{"compound": "InCl₂(PH₃)⁻ formation by electron attachment to gas-phase InCl₃(PH₃) with loss of a neutral chlorine atom", "method": "PBE0-D3(BJ)//ωB97X-D3(BJ)", "remark": "not checked against measurements", "0 K thermochemical threshold energy [eV]": 0.95}
{"compound": "gas-phase dissociative electron attachment e⁻ + TeH(OMe) → TeH⁻ + OCH3", "method": "ωB97M-V//ωB97X-D3(BJ)", "remark": "not checked against measurements", "0 K thermochemical threshold energy [eV]": -0.05}
{"compound": "the gas-phase dissociative ionization e⁻ + CF3CH2OH → CF2CH2OH⁺ + F + 2 e⁻", "system": "parent molecule: 2,2,2-trifluoroethanol", "method": "CCSD(T)//ωB97X-D3(BJ)", "0 K thermochemical threshold energy [eV]": 13.34}
{"compound": "gas-phase dissociative electron attachment e⁻ + AlMe2(OPh) → AlMe(OPh)⁻ + CH3", "method": "PBE0-D3(BJ)//ωB97X-D3(BJ)", "remark": "not checked against measurements", "0 K thermochemical threshold energy [eV]": 2.05}
{"compound": "dissociative ionization of gas-phase ZrFCl by electron impact to give ZrF⁺ + Cl + 2e⁻", "method": "r2SCAN-D4//ωB97X-D3(BJ)", "remark": "not checked against measurements", "0 K thermochemical threshold energy [eV]": 12.00}
{"compound": "ionizing collision of an electron with a free RuI₂(CO) molecule producing RuI(CO) + I⁺ + 2e", "method": "ωB97M-V//ωB97X-D3(BJ)", "remark": "not checked against measurements; includes a large, rough spin-orbit shift; a ground state's spin is unsure", "0 K thermochemical threshold energy [eV]": 12.60}
{"compound": "dissociative ionization of gas-phase CClBrI by electron impact to give CClI⁺ + Br + 2e⁻", "method": "ωB97M-V//ωB97X-D3(BJ)", "remark": "not checked against measurements", "0 K thermochemical threshold energy [eV]": 10.90}
{"compound": "the gas-phase dissociative electron attachment e⁻ + MoO(Me-amd)2 → Mo(Me-amd)2 + O⁻", "system": "Me-amd: N,N'-dimethylacetamidinato", "method": "PBE0-D3(BJ)//ωB97X-D3(BJ)", "remark": "not checked against measurements", "0 K thermochemical threshold energy [eV]": 5.37}